With r2SCAN ΔSCF on r2SCAN+rVV10 geometries, we obtain for a Cl atom (bonded to Al) of intact adsorbed AlCl3 on am-HfO₂ with a surface F concentration of 6.7 at./nm² (surface coverage 0.84 nm⁻²) (remark: not checked against measurements; one small patch, and a learned potential made the glass; the surface is metastable, as it has a lower form) a Cl 2p3/2 XPS chemical shift referenced to the Cl atom bonded to Al in the free AlCl₃ molecule of -0.82 eV, an initial-state term of ΔEB(Cl 2p3/2) relative to Cl attached to Al in AlCl₃ gas of 0.14 eV and a screening contribution to the Cl 2p3/2 binding energy shift with respect to Cl bound to Al in gaseous AlCl₃ of -0.96 eV.
With r2SCAN ΔSCF on r2SCAN+rVV10 geometries, we obtain for a Cl atom (bonded to Ta) of intact adsorbed TaCl5 on bare C54-phase TiSi₂(001) (surface coverage 0.64 nm⁻²) (remark: not checked against measurements; the thin slab distorts; the surface is metastable, as it has a lower form; at best metastable, as a reacted form is lower; a charge-transfer final state, so the main line may lie higher) a ΔEB(Cl 2p3/2) + Φ(adsorbate-free surface), relative to the average over 5 Cl bonded to Ta in gaseous TaCl₅ of -4.83 eV and a final-state (screening) part of the Cl 2p3/2 shift (relative to Cl bonded to Ta in gaseous TaCl5, a mean over 5 such atoms, after adding the adsorbate-free surface's work function) of -1.76 eV.